First-principles data

r²SCAN gives an ordered alloy with Re substituting for 1 of 16 W atoms in W (space group No. 229) (uncharged W15Re ordered cell, symmetry Pm-3m, pulled along [100] under uniaxial stress) a volume change at 1% tensile strain of 0.4 %, a volume change at 2.5% tensile strain of 1.1 %, a volume change at 5% tensile strain of 2.2 %, a volume change at 7.5% tensile strain of 3.2 %, a volume change at 10% tensile strain of 4.0 % and a volume change at 12.5% tensile strain of 4.5 %.
LAK on r2SCAN geometries gives a Ga atom (bonded to 4 O; to 5 O without the defect; 3.54 Å from the defect) at interstitial H (charge -1; as a hydroxyl; nearest metals Ga at 2.4 Å, Ga at 2.5 Å, In at 2.6 Å, Ga at 2.7 Å and In at 2.9 Å) in In-Ga-Zn oxide (amorphous, 2:3:1 metal atomic ratio) (remark: such values missed their lab check; a learned potential made the glass; it may ionize in a larger cell; metals trap two of the electrons, and in HSE06 such forms are almost never as stable as charge +1; the sign means little, as η is near 1) a nuclear quadrupole coupling constant C_Q of ⁷¹Ga of 17.9 MHz.
LAK on r2SCAN geometries predicts that an O atom (bonded to 2 In and 1 Zn at 1.95 to 2.12 Å) in In-Ga-Zn oxide (amorphous, 2:1:3 metal atomic ratio) (defect-free quenched configuration #3) (remark: such values missed their lab check; a learned potential made the glass) has a C_Q(¹⁷O) of 4.42 MHz.
HSE predicts that a vacancy of Al in zinc-blende AlAs (space group F-43m) (net spin 2 μB at charge -1 and 1 μB at charge -2) (remark: the spin is unsure; such values missed their lab check) has a luminescence band width at 0 K for capture of a hole by the defect with charge -2 of 0.14 eV.
HISS gives C on Al's site next to a vacancy of O in alpha-Al2O3 (space group R-3c) (net spin 1 μB at charge +2 and 0 μB at charge +1) (remark: one charge is never the lowest (negative U); this method missed its lab check) a (+2/+1) CTL above the VBM of 3.42 eV and a (+2/+1) CTL below the CBM of 6.02 eV.
HSE predicts that a missing Ga atom (V(Ga)) in GaP (net spin moment: 1 μB for charge -2, 0 μB for charge -3) has a (-2/-3) CTL above the VBM of 1.12 eV and a (-2/-3) CTL below the CBM of 1.14 eV.
optB86b-vdW on r2SCAN geometries predicts that Rh incorporated on the Al sublattice (Rh(Al)) in Ta2AlC (space group No. 194) (remark: not checked against measurements) has a defect formation energy of dissolved Rh, chemical potentials fixed by bulk Rh and bulk Al of 0.36 eV.
vdW-DF2 predicts that SiH2(NHtBu)2 adsorbed on bare Pt(111) (coverage 0.60 per nm², intact) (remark: the same calculation in r2SCAN+rVV10 missed its lab check; at best metastable, as a reacted form is lower in r2SCAN+rVV10) has an adsorption energy (negative if bound) of -0.68 eV.
rev-vdW-DF2//r2SCAN+rVV10 predicts that the reaction As2(g) → As2* (adsorption of a growth species) on clean InAs(111)B-2×2 (1.92 nm² cell) (remark: not checked against measurements; a bond of the slab itself opens) has an adsorption energy E(surface + adsorbate) − E(surface) − E(free adsorbate) of -0.73 eV.
CCSD(T)//ωB97X-D3(BJ) gives the gas-phase silylation SnCl4 + Si2Cl6 → Sn(SiCl3)Cl3 + SiCl4 (remark: not checked against measurements) an enthalpy change of the reaction at 298 K of -40.0 kJ mol⁻¹.
r2SCAN molecular dynamics predicts that one impact of a neutral 35 eV Ar atom on clean m-HfO2(-111) (θ = 0°, aim point 0.1 Å from the topmost Hf atom, impact parameters 1.69 Å to O at the top and 0.10 Å to Hf at 0.9 Å below the top, T = 0 K) (remark: the total energy wasn't well conserved; one trajectory, not a mean) has a max. recoil KE of any O slab atom of 2.76 eV and a max. recoil KE of any Hf slab atom of 16.43 eV.
HSE predicts that Rh incorporated on the Si sublattice (Rh(Si)) in beta-Si3N4 (charge -1, spin 1, about C1 symmetry, nucleus: N with 2 Si at 1.67 to 1.68 Å and 1 Rh at 1.91 Å, 1.91 Å from the atom with the most spin) has a principal component of A(¹⁴N) with the smallest absolute value of 2.82 MHz, a principal component of A(¹⁴N) with the second-largest magnitude of 7.89 MHz, a largest-magnitude principal value of the ¹⁴N hyperfine tensor of 12.7 MHz and a core-polarization contribution to the ¹⁴N isotropic hyperfine coupling constant of -4.26 MHz.